Simulation summary

1. orthorhombic yttrium tin telluride (Y3SnTe2) [Immm]: r²SCAN+rVV10 formation energy per atom -1.43 eV atom⁻¹
2. monoclinic Bi1 S2 Se3 Y6 [C2/m]: DFT (r2SCAN) ε_2 at 0.5 eV excluding the intraband (Drude) term 59, ε_2 at 0.75 eV excluding the intraband (Drude) term 47, ε_2 at 1 eV excluding the intraband (Drude) term 22, ε_2 at 1.25 eV excluding the intraband (Drude) term 13, ε_2 at 1.5 eV excluding the intraband (Drude) term 7.6, ε_2 at 2 eV excluding the intraband (Drude) term 4.5
3. monoclinic Ca1 Fe1 La1 Mo1 O6 [Pc]: r²SCAN+U single-crystal elastic constant C46 4.5 GPa
4. monoclinic mercury indium telluride (HgIn2Te2) [P2_1/m]: r²SCAN+rVV10 volume-normalized absorption cross section of a small nanosphere in water (400–700 nm) 14 μm²/μm³, volume-normalized absorption cross section of a small nanosphere in water (700–1350 nm) 8.8 μm²/μm³
5. orthorhombic Ag-Au-Sn compound Ag5Au2Sn [Pbam]: DFT (r2SCAN) silver 4d occupation number per atom 9.9, silver 4d band centre (filled states only, Fermi level at zero) -4.85 eV, gold 5d occupation number per atom 9.8, gold 5d band centre (filled states only, Fermi level at zero) -4.60 eV, tin 5s occupation number per atom 1.7, tin 5s band centre (filled states only, Fermi level at zero) -7.55 eV
6. monoclinic Gd2 O1 S2 [P2_1/c]: r²SCAN shifted to the HSE06 gap threshold energy for direct absorption of 1 per micrometer 3.56 eV, calculated optical absorption onset relative to E_g 0.10 eV, threshold energy for direct absorption of 10 per micrometer 3.96 eV, direct absorption coefficient at 589 nm 0.00 per μm, theoretical maximum power conversion efficiency of a 0.5 μm thick solar cell from direct absorption 1.0 %
7. monoclinic Ag-Zn-Al compound Ag5Zn6Al [C2/m]: DFT (r2SCAN) Ag 4d partial density of states at the Fermi level per eV per Ag atom 0.036, Zn 3d partial density of states at the Fermi level per eV per Zn atom 0.006, Al 3p partial density of states at the Fermi level per eV per Al atom 0.40
8. orthorhombic Pd-Ag-Au compound PdAg4Au2 [Cmmm]: DFT (r2SCAN) ε_2 at 0.5 eV excluding the intraband (Drude) term 31, ε_2 at 0.75 eV excluding the intraband (Drude) term 28, ε_2 at 1 eV excluding the intraband (Drude) term 30, ε_2 at 1.25 eV excluding the intraband (Drude) term 16, ε_2 at 1.5 eV excluding the intraband (Drude) term 11, ε_2 at 2 eV excluding the intraband (Drude) term 8.3
9. tetragonal palladium platinum antimonide (Pd4PtSb2) [P4/mmm]: DFT (r2SCAN) (ρλ)_max (worst transport axis) 13.0 ×10⁻¹⁶ Ω m²
10. orthorhombic yttrium scandium nitride (YSc2N3) [Immm]: DFT (r2SCAN) density of states effective mass for electrons 0.63 m_e, electron effective density of states (Nc) at 300 K 1.3e+19 cm⁻³, energy of the next conduction band above the lowest one 1.39 eV, effective mass of holes 0.47 m_e, DOS effective mass m*_DOS (holes) 0.73 m_e, valence-band effective DOS at 300 K 1.6e+19 cm⁻³
11. hexagonal magnesium gallium phosphide (MgGa2P2) [P6_3/mmc]: DFT (r2SCAN) magnesium electric field gradient (V_zz) 0.15 ×10²¹ V/m², magnesium electric field gradient (EFG) asymmetry parameter 0.00, modulus of the magnesium nuclear quadrupole coupling e²Qq/h 0.705 MHz, max. NQR freq. (Mg) 0.212 MHz, gallium electric field gradient (V_zz) -6.27 ×10²¹ V/m², gallium electric field gradient (EFG) asymmetry parameter 0.00
12. monoclinic C12H8CdI2N4O [P2_1]: r²SCAN+rVV10 calculated smallest same-k valence-to-conduction gap with SOC 1.98 eV
13. monoclinic ordered Cs1.5Na0.5NpTe3 [C2/m]: r²SCAN+rVV10 largest sphere-integrated spin magnetic moment 3.29 μB
14. rhombohedral Cd2 O6 Sb1 Tm1 [R3]: DFT (r2SCAN) formation energy per atom -2.13 eV atom⁻¹
15. monoclinic actinium zinc rhodium oxide (Ac2ZnRhO6) [P2_1/c]: DFT (r2SCAN) effective mass m_n* for electrons 15° away from the a axis 4.9 m_e, electron mass 15° off the ab-plane normal 14 m_e
16. monoclinic chromium tetraphosphide (CrP4) [C2/c]: DFT (r2SCAN) formation energy per atom -0.30 eV atom⁻¹
17. tetragonal Hf-Pd-Au compound HfPd6Au [P4/mmm]: DFT (r2SCAN) volume-normalized absorption cross section of a small nanosphere in water (400–700 nm) 11 μm²/μm³, volume-normalized absorption cross section of a small nanosphere in water (700–1350 nm) 6.1 μm²/μm³
18. monoclinic strontium indium zirconium oxide (Sr2InZrO6) [P2_1/c]: DFT (r2SCAN) compression modulus 133 GPa
19. orthorhombic Mg-In-Sn compound Mg5In2Sn [Immm]: DFT (r2SCAN) CIE L* 92, a* 0.00, color parameter b* 0.00, colour coordinate C* (CIELAB) 0.00
20. Sc8As3PS3 [R-3m]: DFT (r2SCAN) ε_2 at 3 eV excluding the intraband (Drude) term 9.1, ε_2 at 5 eV excluding the intraband (Drude) term 7.0
21. orthorhombic Li-Ag-Al compound Li4AgAl [Immm]: DFT (r2SCAN) Bader volume averaged over Li sites 3.9 Å^3, Bader volume averaged over Ag sites 41.5 Å^3, Bader volume averaged over Al sites 38.8 Å^3
22. cubic Mg-Ti-Co-Ni compound MgTiCoNi [F-43m]: DFT (r2SCAN) titanium 3d occupation number per atom 3.1, titanium 3d band centre (filled states only, Fermi level at zero) -2.06 eV, cobalt 3d occupation number per atom 7.9, cobalt 3d band centre (filled states only, Fermi level at zero) -2.13 eV, nickel 3d occupation number per atom 8.9, nickel 3d band centre (filled states only, Fermi level at zero) -2.27 eV
23. monoclinic Y-Ru-Ir compound Y4RuIr [P2_1/c]: DFT (r2SCAN) electronic density of states N(E_F) with SO coupling 0.51 per eV per atom, E_coh (SOC) 5.28 eV atom⁻¹
24. Cs2MgZn2S4 [C2/m]: r²SCAN+rVV10 minimum zinc–sulfur bond distance d_min 2.28 Å, minimum magnesium–sulfur bond distance d_min 2.61 Å, minimum cesium–sulfur bond distance d_min 3.50 Å
25. hexagonal erbium nickel boride (Er3Ni7B2) [P6_3/mmc]: DFT (r2SCAN) formation energy per atom -0.55 eV atom⁻¹
26. Sr5P4 [Cmce]: r²SCAN+rVV10 shear modulus 28.8 GPa, E 71.9 GPa, transverse contraction ratio 0.25, crystal density 3.77 g/cc, modulus of hydrostatic compression 47.4 GPa, universal anisotropy factor A_U 0.46
27. orthorhombic perrhenic anhydride (Re2O7) [P2_12_12_1]: r²SCAN+rVV10 in-plane conduction-band effective mass 4.1 m_e, density of states effective mass for electrons 9.8 m_e, electron effective density of states (Nc) at 300 K 7.6e+20 cm⁻³, energy of the next conduction band above the lowest one 0.00 eV, effective mass of holes 9.0 m_e, effective hole mass in the layer plane 7.0 m_e
28. Ca2PtSi2 [C2/m]: DFT (r2SCAN) minimum platinum–silicon bond distance d_min 2.45 Å, minimum calcium–platinum bond distance d_min 2.86 Å
29. cubic rubidium sodium zirconium chloride (Rb2NaZrCl6) [Fm-3m]: r²SCAN+rVV10 density of states effective mass for electrons 2.4 m_e, electron effective density of states (Nc) at 300 K 9.1e+19 cm⁻³, energy separation to the next conduction band of the same spin 0.00 eV, energy distance to the bottom of the conduction band of opposite spin 0.39 eV, effective mass of holes 6.9 m_e, DOS effective mass m*_DOS (holes) 8.4 m_e
30. orthorhombic nickel gallium boride (Ni12GaB5) [Immm]: DFT (r2SCAN) unscreened Drude ħω_p 2.56 eV, minimum principal-axis bare plasma energy ħω_p,min 2.32 eV, energy of the lowest plasmon mode 18.99 eV, quasi-static Q_LSPR (−ε_1/ε_2) at 633 nm 0.29, α_s (opaque sample) 36 %, light transmittance τ_v of a 10 nm layer 22 %
31. CaNiZn11 [C2/m]: DFT (r2SCAN) real part ε_1 of the complex permittivity for 633 nm light -7.8, imaginary relative permittivity (2nk) at 633 nm 23
32. monoclinic Ni(IO3)2·4H2O [P2_1/c]: hybrid DFT (HSE06) calculated E_g 4.93 eV